{"compound": "amorphous InGaZnO4", "system": "Zn atom (bonded to 4 O at 1.90 to 2.08 Å), defect-free quenched configuration #7", "method": "LAK on r²SCAN geometries", "remark": "such values missed their lab check; a learned potential made the glass", "⁶⁷Zn quadrupolar coupling constant C_Q [MHz]": 17.5}